{"compound": "AgAsSe4Tl2", "space_group": "#1", "system": "Pb dopant on an Ag site, 1 in 4", "method": "DFT-HSE06", "substitution energy E_sub [eV]": 0.25}
{"compound": "enargite-type copper(I) tetrathiophosphate", "system": "Te dopant on a S site (site 1 of 3), 1 in 16", "method": "r²SCAN+D3(BJ)-ATM", "substitution energy E_sub [eV]": 1.42}
{"compound": "RbLiMoO4", "space_group": "Cc", "system": "Pb substituting for Li, 1 in 4", "method": "DFT-r2SCAN", "remark": "doubtful: the cell isn't fully relaxed", "substitution energy E_sub [eV]": 4.34}
{"compound": "beta-gallium sesquiselenide", "space_group": "#9", "system": "Ti dopant on a Ga site (site 2 of 2), 1 in 12", "method": "DFT (LDA)", "remark": "doubtful: it includes the strain energy of another functional's geometry", "substitution energy E_sub [eV]": -0.05}
{"compound": "Ba5Sb4 (barium antimonide)", "space_group": "#14", "system": "Ra dopant on a Ba site (site 1 of 3), 1 in 20", "method": "DFT-HSE06", "remark": "doubtful: it includes the strain energy of another functional's geometry", "substitution energy E_sub [eV]": 0.36}
{"compound": "Mg2Pb3S3Se2", "space_group": "#12", "system": "Br dopant on a S site (next to 3 Mg and 3 Pb), 1 in 9", "method": "DFT-r2SCAN", "substitution energy E_sub [eV]": 0.73}
{"compound": "Fe2AgS3", "space_group": "Cmce", "system": "Cd substituting for Ag, 1 in 4", "method": "DFT-r2SCAN", "substitution energy E_sub [eV]": -0.46}
{"compound": "C2GeHf4P", "space_group": "#187", "system": "Si dopant on a C site, 1 in 8", "method": "DFT-r2SCAN", "substitution energy E_sub [eV]": 2.68}
{"compound": "BGaIn2Sb4", "space_group": "#25", "system": "Cd dopant on an In site, 1 in 8", "method": "PET-MAD-S 1.6 (machine-learned potential)", "substitution energy E_sub [eV]": 0.28}
{"compound": "SrPt2B (strontium platinum boride)", "space_group": "#153", "system": "C dopant on a B site, 1 in 9", "method": "r²SCAN+SOC", "remark": "doubtful: it includes the strain energy of another functional's geometry", "substitution energy E_sub [eV]": 1.52}
{"compound": "TaO2F (tantalum dioxide fluoride)", "space_group": "#46", "system": "Mo dopant on a Ta site, 1 in 8", "method": "DFT-r2SCAN", "remark": "doubtful: it includes the strain energy of another functional's geometry", "substitution energy E_sub [eV]": 3.84}
{"compound": "La4Pt3Cu intermetallic", "space_group": "#25", "system": "Al dopant on a Pt site (site 3 of 3), 1 in 12", "method": "BEEF-vdW", "remark": "doubtful: it includes the strain energy of another functional's geometry", "substitution energy E_sub [eV]": 1.89}
{"compound": "As4GeSnZn2", "space_group": "#82", "system": "Pb dopant on a Sn site, 1 in 5", "method": "DFT-HSE06", "substitution energy E_sub [eV]": 0.67}
{"compound": "chalcopyrite zinc silicon diarsenide", "system": "Br dopant on an As site, 1 in 16", "method": "DFT-r2SCAN", "substitution energy E_sub [eV]": 1.66}
{"compound": "Zr5Ge3 (zirconium germanide)", "space_group": "#193", "system": "Ta dopant on a Zr site (15-fold site), 1 in 20", "method": "DFT-HSE06", "substitution energy E_sub [eV]": 1.37}
{"compound": "Sc6Sn2Si (scandium tin silicide)", "space_group": "#157", "system": "Nb dopant on a Sc site (12-fold site), 1 in 18", "method": "DFT-HSE06", "substitution energy E_sub [eV]": 0.52}
{"compound": "SiC (carborundum)", "space_group": "#156", "system": "Li dopant on a Si site (site 5 of 5), 1 in 35", "method": "MACE-MPA-0 (machine-learned potential)", "substitution energy E_sub [eV]": 3.70}
{"compound": "Mn2CoAl", "space_group": "F-43m", "system": "Ag substituting for Mn (next to 4 Co and 4 Mn), 1 in 16", "method": "DFT-r2SCAN", "remark": "doubtful: the run may have ended in a false, metastable or unconverged electronic or spin state", "substitution energy E_sub [eV]": 1.39}
{"compound": "Ta3Zn2N (tantalum zinc nitride)", "space_group": "#213", "system": "Hf dopant on a Ta site, 1 in 12", "method": "DFT-HSE06", "remark": "doubtful: it includes the strain energy of another functional's geometry", "substitution energy E_sub [eV]": -0.22}
{"compound": "ScZrTe (scandium zirconium telluride)", "space_group": "#129", "system": "W dopant on a Sc site, 1 in 8", "method": "mBEEF", "remark": "doubtful: it includes the strain energy of another functional's geometry", "substitution energy E_sub [eV]": 3.89}
{"compound": "Ti2MoCu intermetallic", "space_group": "#123", "system": "Mn dopant on a Ti site, 1 in 16", "method": "r²SCAN+rVV10", "substitution energy E_sub [eV]": 0.55}
{"compound": "MgAl2O4", "space_group": "Cmcm", "system": "Co substituting for Al, 1 in 20", "method": "DFT-PBEsol", "substitution energy E_sub [eV]": 6.16}
{"compound": "pyrite-type GeN2", "space_group": "#205", "system": "As dopant on a N site, 1 in 16", "method": "DFT-PBEsol", "substitution energy E_sub [eV]": 4.41}
{"compound": "BaMgAg2In2 intermetallic", "space_group": "#12", "system": "Sr dopant on a Ba site, 1 in 4", "method": "r²SCAN+SOC", "remark": "doubtful: it includes the strain energy of another functional's geometry", "substitution energy E_sub [eV]": 0.14}